Simulation summary

formula & symmetry & case & theory & result & expt. \\
\hline
C14 Laves phase Re₂Tb & - & - & r2SCAN & shear modulus 47.7 GPa; Young's modulus 133 GPa; Poisson ratio 0.40; density 15.8 g/cm³; hydrostatic bulk modulus 214 GPa; universal anisotropy index 0.68 & - \\
AgSrSb₂ & P4/nmm & - & r2SCAN+rVV10 & states at Fermi level with spin-orbit coupling 0.55 per eV per atom & - \\
C₇H₃NF₂ & P1̄ & - & r2SCAN+rVV10 & electron effective mass 3.20 electron masses & - \\
SrMgIn2Al & I-4m2 & - & r2SCAN & mean interband ε2 from 800 to 2500 nm 20 & - \\
AlNi₇P₂ & I4/mmm & - & r2SCAN & width of hyperbolic range 0.00 eV; mean interband ε2 from 800 to 2500 nm 41 & - \\
BiRbClF₃ & C2/m & - & r2SCAN & quadrupole coupling size (Bi) 335 MHz; highest NQR line (Bi) 51.5 MHz; field gradient Vzz (Cl) 2.92 ×10²¹ V/m²; field gradient's asymmetry (Cl) 0.60; quadrupole coupling size (Cl) 5.77 MHz; highest NQR line (Cl) 3.05 MHz & - \\
Fr2KAmCl6 & Fm-3m & - & HSE06 & calculated least direct gap 3.19 eV & - \\
WOF₃ & C2/m & - & r2SCAN+U+rVV10 & formation energy -2.60 eV per atom & - \\
Li2InSbS4 & P2/m & - & r2SCAN & formation energy -0.90 eV per atom & - \\
GaNi₆Cr & P4/mmm & - & r2SCAN & resistivity times mean free path along worst axis 16.5 ×10⁻¹⁶ Ω m²; spin polarisation of current 7 % & - \\
ordered SrPt₃Sn₀.₅Si₀.₅ & C2/m & 119Sn Mössbauer spectrum & r2SCAN & isomer shift against CaSnO3 or SnO2 (Sn) 1.50 mm/s; quadrupole splitting (Sn) 1.43 mm/s; field gradient Vzz (Sn) -17.1 ×10²¹ V/m²; field gradient's asymmetry (Sn) 0.14 & - \\
GaSc₂Ge₂ & P4/mbm & - & r2SCAN & interband ε2 (0.5 eV) 46; interband ε2 (0.75 eV) 43; interband ε2 (1 eV) 32; interband ε2 (1.25 eV) 26; interband ε2 (1.5 eV) 26; interband ε2 (2 eV) 24 & - \\
RuCr₂C & R3m & - & r2SCAN & largest spin moment within a sphere 1.23 μB & - \\
FePt2 & Immm & - & r2SCAN & calculated band gap 0.00 eV & - \\
Gd3FeO6 & Cmc21 & - & r2SCAN+U & energy above hull 9 meV/atom; density 7.45 g/cm³ & - \\
GaZn₂Sc₃ & P3̄m1 & - & r2SCAN & colour CIELAB (L*) 78; colour CIELAB (a*) 2; colour CIELAB (b*) 3; colour CIELAB (C*) 4 & - \\
Eu2Ir3Ga9 & Cmcm & - & r2SCAN & states at Fermi level with spin-orbit coupling 0.54 per eV per atom & - \\
Al₃Ir₂ & P3̄m1 & - & r2SCAN & reflectance (450 nm) 41 %; reflectance (550 nm) 58 %; reflectance (633 nm) 61 %; reflectance (650 nm) 61 % & - \\
RhGeTe & P2₁ & - & r2SCAN & formation energy -0.41 eV per atom & - \\
BiCs₅F₂ & Cmcm & - & r2SCAN+rVV10 & mean Bader charge (Cs) 0.72 e; mean Bader charge (Bi) -1.83 e; mean Bader charge (F) -0.89 e & - \\
Cu₄AgF₇ & Imm2 & - & r2SCAN & gap slope with pressure -28.1 meV/GPa; calculated gap slope with log volume 1.43 eV; calculated least direct gap slope with log volume 1.19 eV; log moment slope with log volume 0.83; hydrostatic bulk modulus 50.7 GPa & - \\
M-Nb₂O₅ & I4/mmm & - & r2SCAN & electron mass (in the ab plane) 0.79 m_e; electron mass (along c) 0.36 m_e & Nb2O5 (phase not stated): electron mass 3 m_e (density-of-states); Nb2O5 (α): electron mass 4 m_e (oxygen-deficient, n-type, Seebeck effect) \\
Pt₂TaSe₃ & P2₁/m & - & r2SCAN+rVV10 & permittivity at 633 nm (ε1) 9.4; permittivity at 633 nm (ε2) 10 & - \\
AlPdCa & Pbcm & - & r2SCAN & volume 20.9 Å³ per atom & - \\